Simulation summary

When KAgC<sub>2</sub> (space group #123) is calculated with PBEsol, the calculated band gap E<sub>g</sub> is 2.23 eV.
We ran HSE06 on Ca<sub>2</sub>Cd<sub>3</sub>Se<sub>4</sub>Te (space group #8) and found that its calculated band gap E<sub>g</sub> is 1.39 eV.
When InAl3P3As (space group P3m1) is calculated with r²SCAN50, the calculated band gap E<sub>g</sub> is 4.28 eV.
We ran HSE06 on SiS<sub>2</sub> (space group #140) and found that its calculated band gap E<sub>g</sub> is 0.00 eV.